Calculated properties

BiBeCl5 (P21/c) by r2SCAN+rVV10 → V/N 25.2 Å³/atom
monoclinic CrCs2O3S (C2/m) by GGA-PBE → V/N 28.3 Å³/atom
AgMnF3 (Pnma) by r²SCAN → V/N 13.4 Å³/atom
triclinic SnCuF6 (P-1) by r²SCAN → spin polarisation of the current along its most favourable direction 0.0 %, maximum altermagnetic splitting ΔE_max 0.00 eV, average AM spin splitting 0.000 eV
LiCrTe2 (P-3m1) by r²SCAN → ρ 5.54 g/cm3, energy above the convex hull of competing phases -18 meV atom⁻¹, crystal binding energy relative to isolated atoms 3.15 eV/atom
rhombohedral InYSe3 (R3m) by r2SCAN+rVV10 → net magnetic moment μ 0.00 μB/atom
trigonal Mo2InRbO8 (P-3) by r²SCAN → shear modulus 13.7 GPa, E 30 GPa
NaEuTi2O6 (Pmc21) by r²SCAN → V/N 11.2 Å³/atom